DFT results

Q: What does RPBE on r²SCAN geometries give for one impact of a neutral 15 eV He atom on bare W(100) (incident along the normal, on a line that passes 1.18 Å from W at the top and 1.37 Å from W 1.5 Å below the top, slab at 0 K, at the moment of the greatest force on the projectile) (remark: not checked against measurements; one trajectory, not a mean)?
A: The relative potential energy (reference: substrate at rest, projectile far from the surface) is 11.39 eV.

Q: What does RPBE on r²SCAN geometries give for one impact of a neutral 50 eV Ar atom on Si(100)-(2×1):Br with one Br per dimer Si atom (incident along the normal, aimed at a point 0.1 Å from the highest atom, which is Br, on a line that passes 0.10 Å from Br 2.1 Å above the top and 0.70 Å from Si at the top, slab at 0 K, at the moment of the greatest force on the projectile) (remark: not checked against measurements; one trajectory, not a mean)?
A: The relative potential energy (reference: substrate at rest, projectile far from the surface) is 35.04 eV.